Relaxed structures from a DFT study of interstitial Ge at the perfect 60° dislocation in Si (Fd-3m)

They can include metastable forms and reference structures, such as a clean host or a free molecule. Learned potentials proposed many of the starting structures, and made any amorphous part.

The defect in the dipole's cell (GeSi576), relaxed in r2SCAN:
577
Lattice="18.2425 -18.9558 -1.0481 21.6862 18.9558 0.6063 0 0 15.3992" pbc="T T T"
Si 23.845 -0.416 -0.168
Si 17.626 -2.763 -0.055
Si 25.986 0.446 -0.128
Si 19.824 -16.203 0.007
Si 22.108 -15.407 0.022
Si 15.477 -3.599 0.009
Si 22.101 -3.566 -0.023
Si 24.311 -2.757 -0.005
Si 15.478 -15.428 0.054
Si 15.636 -13.078 0.128
Si 22.271 -13.04 0.073
Si 17.843 -12.251 0.085
Si 24.544 -12.28 0.116
Si 17.889 -9.892 0.106
Si 24.587 -9.889 0.116
Si 20.1 -9.089 0.085
Si 13.499 -6.834 0.143
Si 20.046 -6.726 0.056
Si 26.831 -6.679 0.14
Si 15.641 -5.952 0.088
Si 22.257 -5.932 0.059
Si 11.298 -3.183 0.142
Si 13.541 -9.151 0.171
Si 26.84 -9.094 0.178
Si 29.078 -5.804 0.235
Si 29.074 -3.35 0.159
Si 11.342 -9.883 0.335
Si 10.893 -0.934 0.332
Si 31.489 -2.628 0.354
Si 9.126 -6.148 0.476
Si 38.802 -0.427 0.511
Si 32.211 -0.309 0.47
Si 34.498 0.417 0.498
Si 6.911 -6.791 0.595
Si 9.143 -3.862 0.584
Si 34.94 2.747 0.713
Si 4.99 -2.749 0.751
Si 30.806 3.844 0.912
Si 33.03 6.767 0.873
Si 5.436 -0.414 0.967
Si 7.711 0.307 1.038
Si 1.15 0.41 0.971
Si 30.816 6.129 0.996
Si 8.401 2.617 1.135
Si 28.597 9.858 1.126
Si 28.682 3.073 1.254
Si 10.842 3.287 1.346
Si 10.841 5.74 1.303
Si 26.465 6.755 1.268
Si 13.085 9.057 1.326
Si 26.411 9.088 1.268
Si 24.301 13.063 1.34
Ge 29.103 0.778 1.438
Si 17.674 5.912 1.435
Si 24.301 5.927 1.379
Si 13.093 6.632 1.366
Si 19.886 6.709 1.428
Si 19.834 9.073 1.399
Si 15.339 9.864 1.379
Si 22.046 9.876 1.369
Si 22.094 12.236 1.391
Si 15.383 12.261 1.379
Si 17.658 13.023 1.415
Si 24.457 15.415 1.413
Si 15.621 2.723 1.5
Si 22.307 2.74 1.536
Si 17.829 3.546 1.517
Si 24.456 3.576 1.467
Si 17.827 15.391 1.464
Si 20.115 16.187 1.473
Si 13.974 -0.46 1.679
Si 20.537 -0.418 1.733
Si 16.113 0.386 1.669
Si 22.715 0.397 1.739
Si 18.754 -15.402 1.941
Si 18.753 -3.57 1.887
Si 14.376 -2.81 1.929
Si 20.937 -2.765 1.879
Si 27.113 -0.345 1.872
Si 16.515 -16.238 1.96
Si 18.927 -13.042 2
Si 21.166 -12.243 1.998
Si 21.215 -9.876 2.01
Si 16.798 -9.097 2.037
Si 23.453 -9.091 2.03
Si 16.737 -6.745 2.014
Si 23.41 -6.713 1.997
Si 18.921 -5.93 1.973
Si 25.644 -5.906 2.038
Si 12.364 -3.91 2.046
Si 25.527 -3.526 1.959
Si 27.764 -2.647 2.029
Si 14.585 -12.257 2.065
Si 14.614 -9.922 2.093
Si 27.973 -9.929 2.122
Si 12.434 -6.192 2.121
Si 30.228 -6.648 2.164
Si 10.236 -9.167 2.298
Si 32.509 -5.88 2.253
Si 32.63 -3.487 2.282
Si 34.98 -2.759 2.348
Si 10.229 -6.866 2.361
Si 35.489 -0.428 2.429
Si 37.764 0.382 2.445
Si 31.291 0.7 2.392
Si 5.864 -5.968 2.542
Si 8.124 -2.955 2.544
Si 5.938 -3.641 2.643
Si 33.981 3.625 2.673
Si 10.846 -0.901 2.777
Si 31.782 2.955 2.781
Si 34.067 5.952 2.771
Si 2.193 -0.4 2.895
Si 4.48 0.403 2.935
Si 8.568 -0.673 2.958
Si 4.954 2.74 2.994
Si 29.714 6.825 2.964
Si 29.696 9.128 3.025
Si 7.3 3.461 3.062
Si 7.419 5.852 3.098
Si 27.556 6.012 3.196
Si 9.708 6.593 3.206
Si 11.966 9.885 3.242
Si 25.318 9.908 3.19
Si 25.348 12.241 3.239
Si 12.149 2.622 3.326
Si 27.657 3.68 3.279
Si 14.284 5.875 3.312
Si 16.518 6.693 3.347
Si 23.194 6.724 3.303
Si 16.478 9.073 3.313
Si 23.138 9.078 3.282
Si 18.717 9.861 3.323
Si 18.769 12.23 3.335
Si 21.01 13.03 3.326
Si 25.555 2.786 3.41
Si 14.395 3.493 3.389
Si 21.174 3.555 3.441
Si 21.009 5.914 3.355
Si 21.188 15.39 3.386
Si 23.432 16.22 3.365
Si 12.688 0.303 3.506
Si 18.991 2.747 3.463
Si 17.222 -0.425 3.636
Si 19.386 0.4 3.631
Si 23.879 -0.406 3.713
Si 22.101 -3.563 3.827
Si 17.634 -2.768 3.802
Si 26.028 0.473 3.757
Si 19.821 -16.2 3.856
Si 15.479 -15.431 3.902
Si 22.104 -15.398 3.87
Si 22.272 -13.032 3.922
Si 17.845 -12.253 3.936
Si 20.1 -9.088 3.934
Si 20.046 -6.724 3.903
Si 15.641 -5.957 3.944
Si 22.258 -5.929 3.908
Si 15.488 -3.602 3.855
Si 11.221 -3.001 3.856
Si 24.315 -2.751 3.853
Si 15.636 -13.077 3.971
Si 24.545 -12.27 3.964
Si 17.889 -9.892 3.956
Si 24.592 -9.878 3.964
Si 26.848 -9.081 4.027
Si 13.513 -6.871 4.048
Si 26.837 -6.657 3.987
Si 29.078 -3.321 4.006
Si 13.546 -9.181 4.051
Si 29.091 -5.772 4.053
Si 11.34 -9.902 4.191
Si 31.516 -2.651 4.208
Si 9.136 -6.099 4.313
Si 32.147 -0.334 4.288
Si 6.921 -6.757 4.436
Si 9.135 -3.8 4.409
Si 38.802 -0.431 4.361
Si 34.456 0.405 4.355
Si 5.015 -2.75 4.615
Si 34.941 2.737 4.564
Si 33.02 6.747 4.73
Si 1.133 0.415 4.812
Si 30.807 3.795 4.77
Si 5.537 -0.425 4.856
Si 30.805 6.092 4.851
Si 7.881 0.287 4.975
Si 8.434 2.623 4.996
Si 28.599 9.891 4.971
Si 26.429 6.843 5.085
Si 26.396 9.156 5.099
Si 10.858 3.295 5.205
Si 10.848 5.744 5.159
Si 24.295 5.944 5.226
Si 13.1 6.629 5.222
Si 13.09 9.051 5.183
Si 19.834 9.073 5.247
Si 15.342 9.862 5.232
Si 22.046 9.88 5.213
Si 22.095 12.239 5.239
Si 15.388 12.256 5.232
Si 24.308 13.059 5.188
Si 15.61 2.724 5.347
Si 28.718 2.965 5.252
Si 24.445 3.59 5.318
Si 17.671 5.91 5.285
Si 19.884 6.707 5.276
Si 17.662 13.018 5.265
Si 17.831 15.384 5.313
Si 24.473 15.414 5.27
Si 20.115 16.184 5.321
Si 22.299 2.752 5.38
Si 17.824 3.542 5.366
Si 13.843 -0.503 5.501
Si 16.009 0.376 5.503
Si 20.535 -0.416 5.576
Si 22.692 0.408 5.576
Si 18.758 -3.573 5.741
Si 20.94 -2.763 5.731
Si 27.235 -0.327 5.715
Si 16.519 -16.234 5.812
Si 18.759 -15.403 5.794
Si 23.414 -6.707 5.847
Si 18.929 -5.931 5.825
Si 12.292 -3.738 5.81
Si 25.535 -3.512 5.813
Si 14.378 -2.811 5.766
Si 18.93 -13.043 5.852
Si 14.599 -12.274 5.919
Si 21.168 -12.242 5.851
Si 21.217 -9.874 5.861
Si 16.802 -9.096 5.888
Si 23.456 -9.087 5.881
Si 16.746 -6.741 5.865
Si 12.387 -6.062 5.937
Si 25.649 -5.894 5.89
Si 27.783 -2.644 5.883
Si 14.631 -9.948 5.953
Si 27.974 -9.919 5.973
Si 30.227 -6.614 6.008
Si 10.241 -9.142 6.138
Si 32.517 -5.875 6.105
Si 32.642 -3.487 6.142
Si 10.221 -6.84 6.201
Si 34.99 -2.759 6.197
Si 31.379 0.658 6.247
Si 35.498 -0.427 6.27
Si 37.774 0.383 6.295
Si 5.88 -5.955 6.397
Si 8.186 -2.951 6.417
Si 29.093 0.887 6.381
Si 5.982 -3.627 6.507
Si 34.008 3.627 6.529
Si 31.821 2.943 6.629
Si 34.078 5.953 6.623
Si 2.169 -0.4 6.724
Si 4.439 0.414 6.744
Si 4.952 2.745 6.835
Si 29.708 6.856 6.798
Si 8.771 -0.727 6.915
Si 7.3 3.477 6.902
Si 7.419 5.864 6.943
Si 29.701 9.155 6.864
Si 27.503 6.174 7.014
Si 27.572 3.891 7.051
Si 9.709 6.603 7.054
Si 23.19 6.742 7.148
Si 23.137 9.093 7.131
Si 11.963 9.905 7.085
Si 25.319 9.922 7.05
Si 25.358 12.254 7.096
Si 12.153 2.592 7.186
Si 25.559 2.799 7.243
Si 14.394 3.482 7.245
Si 14.284 5.866 7.168
Si 21.009 5.919 7.206
Si 16.517 6.689 7.199
Si 16.478 9.071 7.165
Si 18.717 9.858 7.175
Si 18.767 12.227 7.188
Si 21.008 13.025 7.176
Si 21.181 15.386 7.235
Si 23.42 16.216 7.208
Si 18.99 2.749 7.313
Si 21.173 3.559 7.292
Si 12.755 0.279 7.43
Si 17.213 -0.419 7.455
Si 23.826 -0.399 7.535
Si 19.385 0.402 7.467
Si 25.964 0.454 7.545
Si 17.625 -2.761 7.645
Si 19.828 -16.203 7.709
Si 22.112 -15.404 7.723
Si 15.476 -3.597 7.71
Si 22.106 -3.558 7.678
Si 24.315 -2.736 7.702
Si 15.491 -15.431 7.761
Si 15.642 -13.08 7.83
Si 22.276 -13.035 7.774
Si 24.55 -12.271 7.817
Si 17.847 -12.249 7.787
Si 17.892 -9.89 7.806
Si 24.595 -9.876 7.816
Si 20.103 -9.085 7.785
Si 13.5 -6.83 7.843
Si 20.05 -6.721 7.756
Si 26.842 -6.646 7.839
Si 15.642 -5.949 7.788
Si 22.261 -5.924 7.759
Si 11.299 -3.178 7.842
Si 13.543 -9.147 7.87
Si 26.851 -9.073 7.879
Si 29.094 -5.752 7.91
Si 29.092 -3.295 7.868
Si 11.344 -9.874 8.034
Si 10.893 -0.93 8.032
Si 31.539 -2.626 8.062
Si 9.128 -6.139 8.175
Si 38.811 -0.429 8.218
Si 32.237 -0.319 8.162
Si 34.513 0.398 8.219
Si 6.912 -6.776 8.293
Si 9.144 -3.855 8.284
Si 34.961 2.733 8.418
Si 4.989 -2.749 8.452
Si 30.805 3.856 8.578
Si 33.03 6.777 8.568
Si 5.434 -0.414 8.666
Si 7.71 0.307 8.737
Si 1.157 0.408 8.674
Si 30.815 6.141 8.682
Si 29.057 0.932 8.83
Si 8.401 2.617 8.835
Si 28.594 9.877 8.824
Si 28.64 3.185 8.952
Si 10.843 3.288 9.046
Si 10.842 5.742 9.003
Si 26.417 6.857 8.969
Si 13.086 9.062 9.028
Si 26.388 9.164 8.97
Si 24.303 13.06 9.041
Si 24.44 3.61 9.144
Si 17.675 5.915 9.136
Si 24.285 5.957 9.071
Si 13.094 6.635 9.068
Si 19.887 6.711 9.128
Si 19.835 9.075 9.099
Si 15.342 9.864 9.084
Si 22.047 9.879 9.069
Si 22.094 12.237 9.091
Si 15.387 12.26 9.089
Si 17.663 13.02 9.118
Si 24.457 15.412 9.114
Si 15.623 2.724 9.201
Si 22.301 2.754 9.232
Si 17.829 3.549 9.218
Si 17.833 15.388 9.17
Si 20.12 16.186 9.176
Si 13.974 -0.457 9.381
Si 20.534 -0.41 9.437
Si 16.112 0.388 9.373
Si 22.71 0.413 9.441
Si 27.207 -0.267 9.497
Si 18.761 -15.4 9.644
Si 18.756 -3.566 9.586
Si 14.377 -2.807 9.63
Si 20.939 -2.758 9.579
Si 16.525 -16.236 9.668
Si 18.933 -13.039 9.701
Si 21.171 -12.237 9.699
Si 21.222 -9.869 9.71
Si 16.798 -9.096 9.736
Si 23.46 -9.078 9.73
Si 16.739 -6.743 9.713
Si 23.423 -6.696 9.696
Si 18.923 -5.927 9.672
Si 25.657 -5.876 9.741
Si 12.365 -3.905 9.746
Si 25.549 -3.487 9.661
Si 27.788 -2.588 9.735
Si 14.582 -12.258 9.761
Si 14.614 -9.922 9.791
Si 27.974 -9.921 9.822
Si 12.438 -6.186 9.82
Si 30.224 -6.611 9.863
Si 10.24 -9.153 9.996
Si 32.513 -5.867 9.961
Si 32.633 -3.475 10.003
Si 31.166 0.717 9.982
Si 10.232 -6.855 10.061
Si 34.985 -2.755 10.053
Si 35.507 -0.427 10.141
Si 5.864 -5.966 10.246
Si 8.124 -2.954 10.245
Si 37.776 0.381 10.155
Si 5.937 -3.639 10.345
Si 31.77 2.945 10.439
Si 33.972 3.618 10.355
Si 10.845 -0.899 10.477
Si 34.063 5.948 10.461
Si 2.197 -0.403 10.599
Si 4.483 0.403 10.637
Si 29.717 6.853 10.649
Si 8.567 -0.672 10.658
Si 4.957 2.74 10.695
Si 29.701 9.15 10.72
Si 7.302 3.463 10.762
Si 7.422 5.855 10.798
Si 27.605 3.839 10.919
Si 27.527 6.135 10.871
Si 9.71 6.598 10.904
Si 11.961 9.907 10.935
Si 25.312 9.924 10.915
Si 12.15 2.623 11.026
Si 14.285 5.876 11.012
Si 16.519 6.693 11.05
Si 23.19 6.731 11.009
Si 16.479 9.074 11.017
Si 23.135 9.084 10.988
Si 18.719 9.86 11.027
Si 18.77 12.228 11.04
Si 25.345 12.252 10.953
Si 21.012 13.027 11.03
Si 25.545 2.85 11.082
Si 14.396 3.493 11.089
Si 21.173 3.56 11.143
Si 21.006 5.918 11.059
Si 21.189 15.387 11.09
Si 23.434 16.215 11.069
Si 12.687 0.304 11.207
Si 18.991 2.749 11.165
Si 17.224 -0.424 11.339
Si 19.387 0.402 11.335
Si 23.915 -0.376 11.396
Si 26.062 0.556 11.382
Si 22.113 -3.546 11.524
Si 17.635 -2.767 11.502
Si 19.825 -16.199 11.558
Si 15.474 -15.423 11.6
Si 22.107 -15.396 11.571
Si 22.274 -13.031 11.621
Si 17.845 -12.248 11.634
Si 20.104 -9.082 11.633
Si 20.054 -6.716 11.602
Si 15.641 -5.956 11.643
Si 22.267 -5.916 11.607
Si 15.488 -3.602 11.555
Si 11.22 -3 11.556
Si 24.329 -2.726 11.553
Si 15.636 -13.071 11.668
Si 24.546 -12.268 11.663
Si 17.892 -9.888 11.654
Si 24.593 -9.875 11.664
Si 13.545 -9.181 11.749
Si 26.848 -9.077 11.726
Si 13.513 -6.871 11.747
Si 26.838 -6.651 11.688
Si 29.078 -3.297 11.711
Si 29.084 -5.752 11.763
Si 11.339 -9.902 11.887
Si 31.489 -2.614 11.911
Si 32.083 -0.278 11.92
Si 9.136 -6.098 12.015
Si 34.429 0.427 12.035
Si 6.922 -6.759 12.139
Si 9.135 -3.8 12.11
Si 38.81 -0.432 12.066
Si 5.015 -2.751 12.318
Si 34.934 2.747 12.254
Si 30.792 3.809 12.417
Si 33.019 6.747 12.419
Si 1.138 0.415 12.516
Si 29.171 0.677 12.453
Si 30.802 6.102 12.534
Si 5.539 -0.426 12.558
Si 7.882 0.286 12.676
Si 8.435 2.623 12.696
Si 28.601 9.888 12.675
Si 28.685 2.961 12.756
Si 26.435 6.839 12.817
Si 26.4 9.153 12.821
Si 10.858 3.296 12.904
Si 10.848 5.746 12.857
Si 24.297 5.946 12.931
Si 13.097 6.636 12.917
Si 13.086 9.061 12.877
Si 15.34 9.866 12.934
Si 22.047 9.876 12.922
Si 22.096 12.237 12.945
Si 15.383 12.261 12.939
Si 24.308 13.058 12.903
Si 15.611 2.723 13.047
Si 24.445 3.593 13.019
Si 17.672 5.908 12.987
Si 19.885 6.706 12.982
Si 19.834 9.072 12.952
Si 17.66 13.019 12.968
Si 17.828 15.385 13.019
Si 24.474 15.413 12.978
Si 20.114 16.184 13.024
Si 22.3 2.754 13.082
Si 17.825 3.54 13.069
Si 13.842 -0.506 13.201
Si 16.008 0.375 13.204
Si 20.554 -0.414 13.272
Si 22.719 0.413 13.273
Si 18.761 -3.572 13.439
Si 20.944 -2.762 13.429
Si 27.232 -0.337 13.413
Si 16.512 -16.232 13.507
Si 18.754 -15.403 13.492
Si 21.166 -12.244 13.549
Si 23.413 -6.712 13.547
Si 18.93 -5.93 13.523
Si 12.29 -3.743 13.509
Si 25.537 -3.525 13.508
Si 14.376 -2.814 13.466
Si 18.927 -13.043 13.55
Si 14.592 -12.275 13.616
Si 21.215 -9.876 13.559
Si 16.801 -9.096 13.586
Si 23.453 -9.091 13.58
Si 16.747 -6.742 13.563
Si 12.384 -6.068 13.637
Si 25.647 -5.907 13.594
Si 27.792 -2.66 13.606
Si 14.628 -9.949 13.651
Si 27.973 -9.921 13.67
Si 30.215 -6.617 13.716
Si 10.236 -9.156 13.837
Si 32.502 -5.859 13.805
Si 32.624 -3.462 13.837
Si 10.218 -6.851 13.9
Si 34.978 -2.747 13.896
Si 35.477 -0.415 13.948
Si 31.304 0.73 13.911
Si 37.761 0.385 13.988
Si 5.881 -5.96 14.101
Si 8.186 -2.953 14.119
Si 5.983 -3.631 14.209
Si 33.979 3.624 14.214
Si 31.766 2.99 14.324
Si 34.068 5.951 14.318
Si 2.172 -0.398 14.426
Si 4.441 0.414 14.445
Si 4.953 2.745 14.536
Si 29.714 6.828 14.498
Si 8.771 -0.729 14.616
Si 7.301 3.477 14.602
Si 7.419 5.863 14.642
Si 29.697 9.132 14.565
Si 29.362 -0.359 14.722
Si 27.625 3.723 14.715
Si 27.542 6.042 14.694
Si 9.708 6.602 14.752
Si 23.142 9.083 14.838
Si 11.961 9.906 14.782
Si 25.328 9.904 14.772
Si 25.363 12.242 14.808
Si 12.152 2.591 14.885
Si 25.551 2.775 14.946
Si 14.392 3.482 14.942
Si 14.282 5.867 14.864
Si 21.013 5.915 14.91
Si 16.515 6.688 14.899
Si 23.198 6.73 14.861
Si 16.476 9.069 14.864
Si 18.715 9.858 14.875
Si 18.766 12.226 14.888
Si 21.006 13.025 14.878
Si 21.181 15.385 14.936
Si 23.418 16.221 14.91
Si 18.994 2.746 15.014
Si 21.178 3.554 14.997
Si 12.753 0.276 15.129
Si 17.218 -0.421 15.152
Si 19.393 0.398 15.162
